{"compound": "Zn₂ScAsO₆", "space_group": "C2/c, no. 15", "method": "r²SCAN", "bulk modulus [GPa]": 164}
{"compound": "Li₄Ca₃Cr₂N₆", "space_group": "C2/m, no. 12", "method": "r²SCAN", "states at the Fermi level per eV per atom of its element (Ca 3d)": 0.031, "states at the Fermi level per eV per atom of its element (Cr 3d)": 0.25, "states at the Fermi level per eV per atom of its element (N 2p)": 0.052}
{"compound": "La₃Ir₂Cu₄", "space_group": "C2/m, no. 12", "method": "r²SCAN", "elastic constant (C46) [GPa]": 5.5}
{"compound": "ScNi2B4", "space_group": "Immm", "method": "r²SCAN", "quadrupole coupling size (Ni) [MHz]": 9.46, "highest NQR line (Ni) [MHz]": 4.73}
{"compound": "La₂BiH₃", "space_group": "C2/m, no. 12", "method": "r²SCAN", "volume [Å³ per atom]": 19.4}
{"compound": "Nb₅Ru₁₀ZnB₄", "space_group": "P4/m, no. 83", "method": "r²SCAN", "interband ε2 (3 eV)": 30, "interband ε2 (5 eV)": 14}
{"compound": "Na5SiAs3", "space_group": "P21/c", "method": "r²SCAN", "hydrostatic bulk modulus [GPa]": 29.6}
{"compound": "Rb₃NaPbO₄", "space_group": "P2₁/c, no. 14", "method": "HSE06", "calculated band gap [eV]": 3.15}
{"compound": "CuAu₆Ga", "space_group": "I4/mmm, no. 139", "method": "r²SCAN", "interband ε2 (0.5 eV)": 129, "interband ε2 (0.75 eV)": 37, "interband ε2 (1 eV)": 19, "interband ε2 (1.25 eV)": 16, "interband ε2 (1.5 eV)": 8.4, "interband ε2 (2 eV)": 4.2}
{"compound": "Ca₄Rh₃H₁₂", "space_group": "Im3̄m, no. 229", "method": "r²SCAN", "unscreened plasma energy of free electrons [eV]": 4.76, "lowest plasmon [eV]": 2.37, "width of clear window above plasmon [eV]": 0.95, "plasmonic quality −ε1/ε2 at 633 nm": 3.1, "sunlight absorbed by an opaque piece [%]": 35, "daylight through a 10 nm film [%]": 92}
{"compound": "YbGeBr₄", "space_group": "P2/m, no. 10", "method": "r²SCAN+rVV10", "formation energy [eV per atom]": -1.37}
{"compound": "Ni₄IrPt₃", "space_group": "C2/m, no. 12", "method": "r²SCAN", "electrons per atom (filled shells, Ni 3d)": 8.7, "band centre from the Fermi level (filled shells, Ni 3d) [eV]": -2.08, "electrons per atom (filled shells, Ir 5d)": 8.0, "band centre from the Fermi level (filled shells, Ir 5d) [eV]": -3.20, "electrons per atom (filled shells, Pt 5d)": 9.0, "band centre from the Fermi level (filled shells, Pt 5d) [eV]": -3.74}